Calculated properties

When P4/mmm SrNb4O6(001) on Pmmn Cu3Al(021) is calculated with r2SCAN+rVV10, the ideal work of separation is 1.63 J/m², the shortest distance across the interface is 1.90 Å and the contact potential difference is -3.32 eV. When SrTiO₃(110) on top of ScAuSn(110) is calculated with r2SCAN+rVV10, the ideal work of separation is 1.59 J/m², the shortest distance across the interface is 1.94 Å and the interfacial dipole shift is 0.14 eV. When Ti₅Si₄(001) on top of Cu₂MgSiSe₄(110) is calculated with r2SCAN+rVV10 (remark: this method failed a lab check: work of separation), the ideal work of separation is 1.36 J/m². When tetragonal ZrO₂(100) on top of Lu₂O₃(110) is calculated with r2SCAN+rVV10, the ideal work of separation is 3.37 J/m², the shortest distance across the interface is 2.09 Å and the interfacial dipole shift is 0.56 eV. When BeTe(110) on top of SiGe(110), lattice match 2 is calculated with r2SCAN+rVV10, the work of separation W_sep is 1.13 J/m², the minimum film–substrate interatomic distance is 2.23 Å and the potential step due to the interface dipole is -0.49 eV. We ran r2SCAN+rVV10 on P-6m2 NbN(10-10) on P-31m Ta2N(11-2-1) and found that its ideal work of separation is 4.17 J/m², its shortest distance across the interface is 2.01 Å and its contact potential difference is 1.14 eV. We ran r2SCAN+rVV10 on PrHg(100) on top of TiN(100) and found that its ideal work of separation is 1.71 J/m², its shortest distance across the interface is 2.53 Å and its contact potential difference is 0.40 eV. We ran r2SCAN+rVV10 on Rb₂S(111) on top of AlInN₂(010) [wurtzite (10-10)] and found that its ideal work of separation is 0.70 J/m², its shortest distance across the interface is 2.53 Å and its interfacial dipole shift is -1.46 eV. When Pm-3m SrMg(111) on P-3m1 HfTe2(0001) is calculated with r2SCAN+rVV10, the ideal work of separation is 0.95 J/m², the shortest distance across the interface is 2.77 Å and the contact potential difference is -1.67 eV. We ran r2SCAN+rVV10 on Pt(100) on top of CaTiSiO₅(100) (remark: this method failed a lab check: work of separation) and found that its ideal work of separation is 1.03 J/m². We ran r2SCAN+rVV10 on the Ti-terminated Ti₂SnC(0001)–Cu(111) interface and found that its ideal work of separation is 4.13 J/m², its Wad (capped at 2γ_metal) is 3.71 J/m², its Young's contact angle is 0 degrees and its interfacial distance is 2.25 Å. We ran r2SCAN+rVV10 on P4/mmm FeNi(101) on P-3m1 Ge2Sb2Te5(0001) (remark: this method failed a lab check: work of separation) and found that its ideal work of separation is 1.43 J/m².